DFT results

trigonal rhodium nickel selenide RhNi3Se8 (P-3m1, No. 164) was studied in r2SCAN+D3(BJ), where its electronic density of states near the Fermi level (within about 0.4 eV) equals 0.359 states/eV per atom. Within PBEsol, In3Ga2PSb4 (R3m) is found to have an average volume per atom of 30.4 Å³/atom. The Sn_Ti defect in C54-TiSi2 (1 in 12) was studied in r2SCAN, where its ΔE_sub equals 5.12 eV. Within r2SCAN, the Pb_Nb defect (12-fold site) in tetragonal niobium boride Nb3B2 (P4/mbm, No. 127) (8.33% Pb) is found to have an electronic density of states near the Fermi level (within about 0.4 eV) of 0.358 states/eV per atom. The (100) surface of monoclinic Fe2Pt2Ni3 intermetallic (C2/m, No. 12) (8.1 Å film) was studied in r2SCAN, where its electronic density of states near the Fermi level (within about 0.2 eV) equals 0.812 states/eV per atom, its near-EF spin polarization equals -63.60 % and its highest spin moment of any atom equals 3.286 Bohr magnetons. The Ga_Si defect (site 3 of 3) in orthorhombic ordered Si0.5Ge0.125Sn0.375 (Pmm2, No. 25) (1 in 16) was studied in r2SCAN+rVV10, where its electronic density of states near the Fermi level (within about 0.4 eV) equals 0.160 states/eV per atom. The Pt_Cu defect in roquesite (CuInS2) (25% Pt) was studied in r2SCAN, where its c equals 11.35 Å, its mean dopant-site bond length (CN = 4) equals 2.378 Å and its change in cell volume per atom equals 1.279 %. Within r2SCAN+rVV10, Ca2Ir4InGe3 (C222) is found to have an electronic density of states near the Fermi level (within about 0.4 eV) of 0.397 states/eV per atom. Within PET-OMat-S+D3(BJ) (machine-learned potential), the neutral H_i defect in monoclinic AlB6N7 (C2, No. 5) (56-atom cell, from the pure elements) (remark: doubtful: the cell isn't fully relaxed) is found to have an energy of formation of 1.98 eV. Within HSE06, monoclinic titanium gallium fluoride TiGaF5 (C2/c, No. 15) (remark: doubtful) is found to have a computed largest gap near EF of 2.639 eV. tetragonal Ta2Pt intermetallic (I4/mcm, No. 140) was studied in BLYP, where its average volume per atom equals 18.4 Å³/atom. Within WC, the (110) surface of Na3BrI2 (I4/mmm) (9.4 Å film) (remark: doubtful: it includes the strain energy of another functional's geometry) is found to have a surface energy γ of 0.13 J/m2. rhombohedral manganese iron sulfide Mn3FeS6 (R-3, No. 148) was studied in HSE06, where its highest spin moment of any atom equals 4.255 Bohr magnetons. tetragonal ScAsTe (P4/nmm, No. 129) was studied in HSE12s, where its electronic density of states near the Fermi level (within about 0.4 eV) equals 0.260 states/eV per atom. Within r2SCAN+SOC, the (100) surface of orthorhombic Ta3W2Mo3 intermetallic (Immm, No. 71) (8.0 Å film) is found to have an electronic density of states near the Fermi level (within about 0.2 eV) of 0.791 states/eV per atom. monoclinic Au3InSbBi(010) (P21/m, No. 11) (6.1 Å film) was studied in HSE06, where its electron work function equals 4.42 eV. Within r2SCAN+SOC, hexagonal hafnium titanium silicide HfTiSi(10-10) (P-62m, No. 189) (6.0 Å film) is found to have an electron work function of 3.95 eV. Within MACE-MPA-0 (machine-learned potential), the Si_Ga defect (site 2 of 4) in trigonal Ga4Al2P3Sb3 (P3m1, No. 156) (1 in 12) is found to have a ΔE_sub of 0.48 eV. monoclinic ZrSnS3Se (Cm, No. 8) was studied in r2SCAN-L (remark: doubtful: it includes the strain energy of another functional's geometry), where its E_form equals -1.03 eV/atom. monoclinic Ba2SbSnP(010) (P21/m, No. 11) (4.6 Å film) was studied in LDA, where its ionization potential (IP) equals 3.86 eV. Within HISS, Mg3Hg2Se5 (I-4m2) is found to have a computed bandgap energy of 1.75 eV. Within r2SCAN+D3(BJ)-ATM+SOC, LuTeH (P-6m2) (remark: doubtful) is found to have an average electron effective mass of 0.29 m_e. Within HISS, rhombohedral ruthenium thallium fluoride RuTlF6(11-20) (R-3m, No. 166) (15.5 Å film) is found to have an electron affinity (EA) of 6.35 eV. Within r2SCAN+D3(BJ), a sheet of SbS2 (C2/m) (1 layer) is found to have a computed minimum direct band gap of 1.849 eV. Within PBEsol, a 2D form of indium telluride In2Te3 is found to have an electron affinity (EA) of 4.42 eV. Within PBEsol, the neutral V_O defect (site 1 of 2) in tetragonal KNaWO2F4 (P4/nmm, No. 129) (36-atom cell) (remark: doubtful: the moment doesn't fit the electron count, so bands are partly filled on this k-mesh) is found to have a computed largest gap near EF of 1.699 eV and a computed E_LUMO − E_HOMO of 0.000 eV. Within HSE06, the N_O defect (next to 1 Hf and 2 V) in orthorhombic vanadium hafnium titanium oxide V4HfTiO10 (Amm2, No. 38) (1 in 30) is found to have a ΔE_sub of 3.68 eV. Within HSE06, monoclinic scandium zinc selenide Sc6ZnSe5(010) (C2/m, No. 12) (17.2 Å film) is found to have a computed bandgap energy of 0.00 eV. Within r2SCAN, the neutral Si_Te defect (site 1 of 2) in monoclinic Y4SiSbTe2 (P2/m, No. 10) (32-atom cell) is found to have an average nearest-neighbor outward relaxation at the defect site of -0.180 Å and a largest atomic shift in the host crystal of 0.198 Å. Within vdW-DF-C09, a neutral Mo vacancy (site 1 of 5) in WMo14Al (P4/mmm) (32-atom cell, from the pure elements) (remark: doubtful: it includes the strain energy of another functional's geometry) is found to have an energy of formation of 4.34 eV. Within r2SCAN, Cu2CoGeO5 (C2/m) is found to have a highest spin moment of any atom of 2.693 Bohr magnetons. Experimentally, bulk K2Ag2GeSe4 (orthorhombic) has a band gap of 2.0 eV. orthorhombic K2Ag2GeSe4(010) (Fddd, No. 70) (6.8 Å film) was studied in HSE06, where its computed bandgap energy equals 2.56 eV.